Crystal	Symmetry	System	Method	Remark	Energy of substitution [eV]
LaFI₂	-	substitutional Bi on the La site (Bi_{La}) in a sheet, 1 out of 9	r²SCAN	-	6.14
InYO₃	P6₃cm, no. 185	substitutional Hf on the Y site (Hf_{Y}) (site 2 of 2), 1 out of 6	r²SCAN	doubtful	1.02
Al₈Cu₃Ag₂	Cmmm, no. 65	substitutional Zn on the Ag site (Zn_{Ag}), 1 out of 4	GGA-PBEsol	-	0.34
Al₃Ru₂	I4/mmm, no. 139	substitutional In on the Ru site (In_{Ru}), 1 out of 10	revTPSS	doubtful: it includes the strain energy of another functional's geometry	2.48
ordered In₀.₇₅Ga₀.₂₅P₀.₇₅As₀.₂₅	Amm2, no. 38	substitutional Zn on the Ga site (Zn_{Ga}), 1 out of 4	LDA	doubtful: it includes the strain energy of another functional's geometry	0.79
Al₄NP₃	Amm2, no. 38	substitutional Pb on the Al site (Pb_{Al}) (next to 4 P), 1 out of 24	r²SCAN	doubtful	2.98
two-layer pseudowollastonite (CaSiO₃)	C2/c, no. 15	substitutional Sb on the Si site (Sb_{Si}) (site 1 of 2), 1 out of 6	HSE	-	6.96
Pd₉HfMg₂	P4/mmm, no. 123	substitutional In on the Mg site (In_{Mg}), 1 out of 4	BEEF-vdW	-	0.09
alpha-Al₂O₃	-	substitutional Pt on the Al site (Pt_{Al}), 1 out of 16	GGA-PBEsol	-	9.05
W3CoB3	Cmcm	Nb substituting for W (15-fold site), 1 in 18	r2SCAN+SOC	-	-0.80
Mn5O8	R-3m	Cl substituting for O (3-fold site), 1 in 16	MS-PBEl	doubtful: it includes the strain energy of another functional's geometry	2.26
Pd₁₃Te₃	Fd3̄m, no. 227	substitutional Br on the Te site (Br_{Te}) (site 2 of 2), 1 out of 6	BEEF-vdW	doubtful: it includes the strain energy of another functional's geometry	1.62